Calculated properties

formula & symmetry & system & functional & remark & result \\
\hline
rutile GeO2 & P42/mnm & interstitial Mg & r2SCAN & - & shortest Mg–O separation, defect charge +2 1.84 Å \\
m-hafnium(IV) oxide & - & Mg incorporated on the Hf sublattice (Mg_{Hf}) & DD-RSH-CAM & this charge state isn't settled & shortest Mg–O separation, defect charge +2 1.97 Å; displacement of Mg from the lattice site in charge state +2 0.37 Å; shortest Mg–O separation, defect charge +1 2.00 Å; displacement of Mg from the lattice site in charge state +1 0.46 Å; shortest Mg–O separation, defect charge 0 2.03 Å; displacement of Mg from the lattice site in charge state 0 0.24 Å \\